Calculations on the (100) surface of SrRuFeGe2 [I-4m2] (4.1 Å film) with PBEsol+DMFT yield a largest lasting moment of a d shell in the paramagnet of 2.430 μB and a largest instantaneous moment of a d shell of 2.656 μB. With PBEsol+DMFT, we obtain for InAgNi4 [F-43m, cubic] (remark: not the ground state) a largest lasting moment of a d shell in the paramagnet of 0.175 μB and a largest instantaneous moment of a d shell of 1.003 μB. Calculations on the (0001) surface of Rh2NiAl4 [R-3m] (13.3 Å film) with PBEsol+DMFT yield a largest lasting moment of a d shell in the paramagnet of 0.033 μB, a largest instantaneous moment of a d shell of 1.085 μB and a mass enhancement of the quasiparticles of 1.067. With PBEsol+DMFT, we obtain for VNCl4 [P-1, triclinic] a largest lasting moment of a d shell in the paramagnet of 0.061 μB and a largest instantaneous moment of a d shell of 1.604 μB.